{"compound": "OH-terminated amorphous SiO2 (4.1 OH nm⁻²)", "system": "band of the bend of OH bonded to Si (mixed with the Si-O stretch of OH bonded to Si; motion of the slab's own bonds; the lower in wavenumber of 2 such; one mode per cell) at the reacting site before the step O-H* + SiHCl3 → O-SiHCl2* + HCl, lateral cell size 1.5 nm²", "method": "r²SCAN+rVV10", "remark": "one small patch, and a learned potential made the glass; less sure, as it couples to atoms that were held", "fraction of the band's vibrational character from the assigned motion [%]": 62}